Calculated properties

[optB88-vdW] NbV4Pt5 [#123]: N(E) within ~0.4 eV of EF = 0.838 states/eV per atom
[r2SCAN meta-GGA] TaW3S2Se6 [#25]: N(E) within ~0.4 eV of EF = 0.302 states/eV per atom
[WC] Li2RhGa [#216]: N(E) within ~0.4 eV of EF = 0.308 states/eV per atom
[SCAN+rVV10] FeRh2S4 [#141], Ni at the Fe position, 1 in every 4 substituted: N(E) within ~0.4 eV of EF = 0.535 states/eV per atom
[r2SCAN meta-GGA] Ti3Nb2Ge3 [P63/mcm], Ta substituting for Ti, 1 in 12: N(E) within ~0.4 eV of EF = 0.684 states/eV per atom
[vdW-DF3-opt2] In3Sn [P4/mmm], Pb substituting for Sn, 1 in 8: N(E) within ~0.4 eV of EF = 0.479 states/eV per atom
[r2SCAN meta-GGA] ZrPt6Ag [#123], neutral missing Pt atom (next to 2 Ag, 8 Pt and 2 Zr), supercell size: 32 atoms: N(E) within ~0.4 eV of EF = 0.724 states/eV per atom
[r2SCAN+SOC] In4Bi3 [R-3], neutral C interstitial, 28-atom cell: N(E) within ~0.4 eV of EF = 0.437 states/eV per atom
[optB88-vdW] Sc4RuCu2Ga [#166], Ge at the Ga position, 1 in every 4 substituted: N(E) within ~0.4 eV of EF = 0.622 states/eV per atom
[BEEF-vdW] TaCo7 [#225]: N(E) within ~0.4 eV of EF = 1.094 states/eV per atom, spin polarization near the Fermi level = -60.78 %, largest atomic spin magnetic moment = 1.919 μ_B
[BEEF-vdW] L12 NbRu3: N(E) within ~0.4 eV of EF = 1.104 states/eV per atom
[DFT (PBEsol)] Ag5F6 [#12]: N(E) within ~0.4 eV of EF = 0.467 states/eV per atom